Computed values

DFT (r2SCAN) gives Fe5Ni(131) (space group Cmmm) an E_vac − EF of 4.79 eV.
DFT (r2SCAN) predicts that Sc6CoRu5 (space group Immm) has a site magnetic moment (max.) of 1.31 μB, a net magnetization of 0.00 T, an unsigned degree of spin polarisation at EF of 0.00 % and a magnetic energy difference ΔE = E_other − EFM (lowest-energy other order) of -20 meV per magnetic atom.
the Boltzmann equation for a metal (r2SCAN, scaled by Ziman's formula, with PBEsol's spin-orbit correction) gives BaZr4Te8 (space group R-3m) a phonon-limited resistivity at 77 K from the Ziman formula (r2SCAN, including any spin-orbit correction) of 26.23 uOhm cm.
r2SCAN+rVV10 gives germanium ditelluride (space group P21/c) an elastic shear modulus of 8 GPa and an elastic modulus of 19 GPa.
r2SCAN+rVV10 predicts that Sc3SiTe2 (space group Immm) has a formation energy from the elements of -1.20 eV per atom.
hybrid DFT (HSE06) predicts that CaNb2O4 (space group Pbcm) has a lattice thermal conductivity κa at room temperature (Boltzmann transport, HSE06 hybrid functional) of 36.14 W/m-K, a κph,b (300 K, HSE06 BTE) of 11.31 W/m-K, a HSE06 κph(300 K) along the crystallographic c axis from the Peierls–Boltzmann equation of 31.99 W/m-K, a mean free path above which phonons carry half of the heat at room temperature (Boltzmann transport, HSE06) of 67.3 nm, a mean lattice contribution to the thermal conductivity at room temperature with all elements monoisotopic (Boltzmann equation, HSE06) of 27.02 W/m-K and a relative contribution of four-phonon processes to the scattering of heat-carrying modes at room temperature, from the Boltzmann transport equation with HSE06 of 2.8 %.
r2SCAN+rVV10 gives InSbSe4 (space group P2/m) an elastic shear modulus of 18 GPa and an elastic modulus of 45 GPa.
DFT (r2SCAN) gives Zn2TiON2 (space group Cmc21) an elastic shear modulus of 55 GPa and an elastic modulus of 148 GPa.
r2SCAN+rVV10 gives Al2Si4O10(O2) (space group P-1) a net spin moment of 0.00 μB per atom.
DFT (r2SCAN) predicts that ScZr6N8 (space group Fm-3m) has a volume per atom of 12.5 Å^3/atom.
DFT (r2SCAN) gives Li2Ag7Ga3 (space group I4/mmm) an elastic shear modulus of 24 GPa and an elastic modulus of 67 GPa.
optB86b-vdW gives NaBiPd2F8 (space group I422) a volume per atom of 13.9 Å^3/atom.
DFT-PBEsol gives Nb5Rh (space group Cmmm) a B0 of 204 GPa.
r2SCANh, of the electrons alone, at long wavelengths predicts that Zn2Ge3O8 (space group P4332) has a Δn of 0.000 and a refractive index (RI) of 1.874.
r2SCAN+rVV10 predicts that Th2Rh2Cd(100) (space group P4/mbm) has an E_vac − EF of 3.75 eV.
r2SCAN with the gap of HSE06, with independent particles predicts that K2Zn3S4 (space group P2/c) has a film k at 248 nm of 0.31 and a thin-film refractive index (n) at λ = 248 nm of 2.84.
r2SCAN+D4 predicts that CdS2O3·2H2O (space group P21/c) has a net spin moment of 0.00 μB per atom.
r2SCAN+rVV10 gives In4Te3Se (space group P2/c) a ρ of 6.73 g/cc, a decomposition energy (negative if stable) of 68 meV per atom, an E_coh per atom of 3.02 eV per atom and a total density of states (TDOS) at EF of 0.46 per eV per atom.
DFT (r2SCAN) predicts that TiV6Ge (space group Pm-3) has a calculated bandgap energy of 0.00 eV.
r2SCAN+rVV10 predicts that La3Sn4 (space group Cmcm) has a volume per atom of 31.0 Å^3/atom.
r2SCAN+rVV10 gives In5Bi2Te(111) (space group I4/mcm) a surface energy per unit area of 0.47 J/m^2.
DFT (r2SCAN) gives In3Sn (space group C2/m) a spin polarization of the current (negative for minority spin) of 0.00 %, a minimum plasma energy ħω_p over all directions of 8.61 eV, an intraband plasma frequency maximised over crystal directions of 9.52 eV, a resistivity–MFP product of 8.3 10⁻¹⁶ Ω m², a ρλ along the best axis of 7.7 10⁻¹⁶ Ω m² and a ρλ figure of merit along the least favorable axis of 9.5 10⁻¹⁶ Ω m².
DFT (r2SCAN) gives La3BiO6(12-32) (space group R-3) a surface energy per unit area of 0.73 J/m^2.
DFT (r2SCAN) predicts that Rb2LiTbCl6(111) (space group Fm-3m) (remark: may be polar) has a surface energy per unit area of 0.46 J/m^2.